a-SiO₂ (4.1 OH/nm²), reaction O-H* + HfCl4 → O-HfCl3* + HCl at a full inhibitor layer of 1,2,4-triazole (bound by triazole + OH* → C2H2N3* + H2O; 3.4 per nm²), less one molecule per cell,, 10 Pa gas pressure, 1.45 nm² cell; transition-state theory on ωB97M-V//r2SCAN+rVV10 (remark: not checked against measurements; one patch of a glass that a learned potential made; the slab has a lower form; with estimated vibrations); log10 of the net rate per site in s⁻¹, ignoring competing reactions (150 °C): 3.3; log10 of the net rate per site in s⁻¹, ignoring competing reactions (250 °C): 4.1; log10 of the net rate per site in s⁻¹, ignoring competing reactions (350 °C): 4.1